| formula | system | theory | remark | ¹⁷O QCC (C_Q) [MHz] | asymmetry parameter of the nuclear quadrupole interaction |
|---|---|---|---|---|---|
| InGaZnO₄ quenched into the amorphous state at 270 K ps⁻¹ | O atom (bonded to 1 In and 2 Ga; 2.69 Å from the defect) at an O vacancy holding two H (charge +2; as one H on metal and a hydroxyl; the missing O was bonded to 1 In, 1 Ga and 2 Zn; nearest metals Ga at 1.8 Å, In at 2.1 Å, Zn at 2.4 Å, Zn at 2.5 Å and In at 3.5 Å) | r2SCAN | such values missed their lab check; a learned potential made the glass | 5.92 | 0.51 |